We ran HSE06+D3(BJ) on ordered In0.5Al0.25Ga0.25S0.25Se0.75 (space group Pm, no. 6) and found that its energy of mixing from In2Ga2SSe3 and In2Al2SSe3 in the Pm structure is -5.586 meV/atom.